| formula | symmetry | case | theory | remark | result |
|---|---|---|---|---|---|
| 3R-MoS2 | R3m | interstitial Al | HSE06 | a lower state may be missing; this method missed its lab check on levels | zero-phonon line energy E_ZPL for capture of an electron by the defect with charge +2 0.83 eV; Franck–Condon shift for electron capture at charge +2 0.03 eV; E_em (radiative e⁻ capture, initial charge +2) 0.80 eV; PL band width W(300 K) for electron capture by the +2 state 0.09 eV |
| the gas-phase dissociation SnH3(SiMe3) → SnH3 + SiMe3 | - | - | ωB97M-V//ωB97X-D3(BJ) | not checked against measurements | BDE(0 K) 2.99 eV |
| acid-hydrolytic rupture of the Si–N linkage of Si(NHSiH3)F2-NHSiH3 (a molecular model of silicon nitride) by H3O⁺ in aqueous media | - | 3 further explicit waters, etchant at 1 mol/L, associative path | B3LYP-D4/C-PCM | this method missed its lab check; ωB97M-V's Si-N barriers are far below those from measured etch rates | Gibbs energy change at 25 °C on going from the structure at the foot of the ωB97M-V barrier to the one at its top 58.4 kJ/mol |
| ZB GaN containing 25% zinc and 12.5% niobium (cation basis) | - | stress-free, one quasi-random Ga30Zn12Nb6N48 cell | PBEsol | not checked against measurements | a-axis lattice constant 4.560 Å |
| PtAl | #198 | free-standing [110] nanowire (d = 0.61 nm), 14 atoms per repeat, as Al7Pt7, 300 K, current along the wire | r²SCAN | not checked against measurements; partly reconstructed from the ideal cut | ballistic Landauer conductance 2.36 G₀; ballistic conductance per unit area 0.621 ×10¹⁵ S/m²; ballistic conductance per unit area relative to bulk 3.17; CRTA conductivity divided by the bulk value at identical τ 2.87 |
| α-Al2O3 | R-3c | F on O's site next to interstitial H, charge -1, spin 1/2, about C1 symmetry, nucleus: H with 1 Al at 1.58 Å, part of the defect, 2.17 Å from the atom with the most spin | HSE06 | this charge is never the stable one | isotropic ¹H HFCC a_iso 49.8 MHz; ¹H dipolar hyperfine coupling T (A∥ = a_iso + 2T) 14.3 MHz; net spin within the atom's Voronoi cell 0.143 electrons; s-orbital spin population in the atom's PAW sphere 0.013 electrons; integrated p spin density inside the atomic PAW sphere 0.007 electrons |
| a-InGaZnO4 (cooling rate 3 K/ps) | - | Ga atom (bonded to 5 O; 3.29 Å from the defect) at an O vacancy holding one H (charge +1; as H on metal; the missing O was bonded to 1 Ga and 2 Zn; nearest metals Ga at 1.5 Å, Zn at 2.0 Å, Zn at 2.6 Å, Ga at 2.9 Å and Ga at 2.9 Å) | LAK on r²SCAN geometries | such values missed their lab check; a learned potential made the glass; includes a lasting rearrangement of the glass | ⁷¹Ga quadrupolar coupling constant C_Q -7.6 MHz |
| a bilayer of α-In2Se3-type Ga2S3 (fourfold side down) sliding from AbBcA BcCaB to AbBcA CaAbC stacking | - | sites lettered from the bottom, anions in capitals | rev-vdW-DF2 | not checked against measurements; sensitive to the choice of valence shells; a change to the β form may be easier than sliding | sliding barrier (out of AbBcA BcCaB stacking) 17.65 meV per unit cell; sliding barrier per area (out of AbBcA BcCaB stacking) 1.558 meV/Å²; sliding barrier (out of AbBcA CaAbC stacking) 12.31 meV per unit cell |